Computed values

## VRuNiGa (I-4m2), (100) surface, 7.6 Å film
r²SCAN results
surface energy γ: 2.5 J m⁻²

## ZrPdSn(010) (Pnma), 6.8 Å slab
PBEsol results
surface energy γ: 1.6 J m⁻²

## Rh5CoAl4(110) (P4/mmm), 6.3 Å slab
PET-OMat-S (machine-learned potential) results
surface energy γ: 1.8 J m⁻²

## HfPt2Au(110) (P4/mmm), 9.7 Å slab
LDA results
remark: doubtful: it includes the strain energy of another functional's geometry
surface energy γ: 1.6 J m⁻²

## IrRh2Ni2Al5(110) (P4/mmm), 6.2 Å slab
r²SCAN results
surface energy γ: 1.9 J m⁻²

## Mg2GeSiO6(010) (P2_1/c), 7.6 Å slab
SevenNet-l3i5+D3(BJ) (machine-learned potential) results
surface energy γ: 1.8 J m⁻²

## TiNi2Al5(100) (I4/mmm), 5.9 Å slab
PBEsol results
surface energy γ: 1.9 J m⁻²

## Ta3Ru4Al (P4/mmm), (110) surface, 4.3 Å film
HSE06 results
remark: doubtful: it includes the strain energy of another functional's geometry
surface energy γ: 2.5 J m⁻²

## Y2ScGe2(100) (P4/mbm), 7.3 Å slab
LDA results
remark: doubtful: it includes the strain energy of another functional's geometry
surface energy γ: 1.7 J m⁻²

## CuGa2AsTe2 (I-4m2), (100) surface, 6.2 Å film
WC results
remark: doubtful: it includes the strain energy of another functional's geometry
surface energy γ: 0.6 J m⁻²

## Zr5VRu4(110) (P4/mmm), 4.6 Å slab
PBEsol results
remark: not the ground state; doubtful
surface energy γ: 2.0 J m⁻²

## Ru2RhAl3 (P-3m1), (10-10) surface, 18.2 Å film
PET-OMat-S (machine-learned potential) results
surface energy γ: 2.5 J m⁻²

## RhPt5Pd4 (P4/mmm), (101) surface, 10.9 Å film
N12 results
remark: doubtful: it includes the strain energy of another functional's geometry
surface energy γ: 2.0 J m⁻²

## RbAu3Si(11-20) (R3m), 6.8 Å slab
LDA results
remark: doubtful: it includes the strain energy of another functional's geometry
surface energy γ: 0.8 J m⁻²

## TiW2 (I4/mmm), (100) surface, 11.0 Å film
LDA results
remark: doubtful: it includes the strain energy of another functional's geometry
surface energy γ: 3.5 J m⁻²

## CaMg5As4(11-20) (P-3m1), 6.4 Å slab
HSE06 results
surface energy γ: 0.9 J m⁻²